Simulation summary

Formula & Case & Theory & Remark & Most stable charge state over the full E$_{F}$ range of the a-ZrO$_{2}$ bandgap [e] \\
\hline
Zr_Al defect near the interface between amorphous ZrO$_{2}$ and the amorphous Al$_{2}$O$_{3}$ beneath it & 2.0 Å deep in the a-Al$_{2}$O$_{3}$ layer measured from interface 1, bonded to 5 O & HSE06 & one site in one model; shallow levels aren't counted & 1 \\